First-principles data

| Formula | Case | Method | Remark | X-ray absorption onset E_onset at the O K edge (0.25 Mb criterion) [eV] | O K-edge XAS centroid (528–548 eV) [eV] | Position of the 1st of 2 absorption peaks at the O K edge [eV] | Energy of the 2nd of 2 maxima in the oxygen K-edge X-ray absorption spectrum [eV] |
|---|---|---|---|---|---|---|---|
| amorphous InGaZnO4 | O atom (neighbours Ga at 1.84 Å (which has 4 O), Ga at 1.85 Å (4 O), In at 2.21 Å (6 O)), defect-free, quenched sample 8, 1 eV broadening, energy scale calibrated to ZnO's measured peak | LAK with a full core hole on r2SCAN geometries | such values missed their lab check; a learned potential made the glass | 532.51 | 538.29 | 535.0 | 545.5 |